Computed values

| compound | symmetry | system | functional | remark | result |
|---|---|---|---|---|---|
| polar o-HfO₂ with 6.25% of the cations replaced by Gd and 1.56% of the O sites left vacant as compensation | - | (111) film, in-plane biaxial strain -1%, a single quasi-random Hf₃₀Gd₂O₆₃ configuration | HSE06 on r2SCAN+rVV10 geometries | not checked against measurements; 4f levels left out | calculated band gap E_g (counting any defect levels) 4.88 eV |
| cubic Mo | No. 229 | cleavage fracture on (110) planes, cleaved between atomic layers spaced 2.23 Å apart | r²SCAN | - | cohesive stress at a rigid separation of 1.4 Å 23.6 GPa; cohesive stress at a rigid separation of 1.9 Å 13.3 GPa; cohesive stress at a rigid separation of 2.6 Å 5.27 GPa; cohesive stress at a rigid separation of 3.6 Å 1.31 GPa |